Calculated properties

ZnTe in F-43m | DFT (PBE) | signed birefringence (n_ε − n_ω) 0.000